Crystal; Symmetry; Case; experimental value; Functional; Remark; Result
PtTe; #166; -1.2% uniaxial deformation along [1-100]; unstrained PtTe (ZrCl type, R-3m): a = 3.963, c = 19.983 Å (monoclinic structure described in idealised rhombohedral symmetry, hexagonal axes); r2SCAN+D3(BJ); -; "lattice parameter a 3.927 Å; c-axis lattice parameter 20.28 Å; mass per unit volume 11.77 g cm⁻³; avg. NN distance r_NN 2.595 Å; minimum first-shell distance around Pt 2.595 Å; distance from Pt to its farthest first-shell neighbor 2.724 Å"
Fe2LaGe2; #139; +1.6% uniaxial deformation along [100]; -; TASK; -; electronic DOS in a window of about ±0.2 eV centered on the Fermi energy 0.623 states/eV per atom
InMn2Ge; #107; -; -; DFT-PBEsol; -; V/N 14.6 Å3/atom
W3TaCN3; #25; -; -; DFT (r2SCAN); -; E_f -0.52 eV per atom
HfScNO2; #24; -; -; DFT (r2SCAN); -; V/N 12.2 Å3/atom
RhLaGe3; #107; -; -; DFT-PBEsol; -; electronic DOS in a window of about ±0.2 eV centered on the Fermi energy 0.339 states/eV per atom
Hf2Mn; I4/mmm; -; -; r2SCAN+rVV10; -; computed energy gap 0.00 eV
Al2Ga3PAs4; #160; -; -; PBEsol0; -; computed min. direct gap 2.652 eV
LuCuSe2; Pnma; -; -; DFT-PBEsol; -; "min. optical phonon freq. at Γ (imag. as negative) 33.03 cm-1; direction-averaged lattice contribution to the thermal conductivity at 300 K 1.412 W/(m·K); average lattice thermal conductivity of the isotopically pure crystal at 300 K 1.414 W/(m·K)"
In5GaN6; C222; -; -; DFT (r2SCAN); without LO-TO splitting; highest optical phonon frequency at Γ 617 cm-1
CdI2-type vanadium diiodide; #164; -; -; HSE06+D3; -; magnetic moment per atom 1.00 μB/atom
Cd2CaGeSi; #107; -; -; MACE-MPA-0 (machine-learned potential); without LO-TO splitting; highest optical phonon frequency at Γ 327 cm-1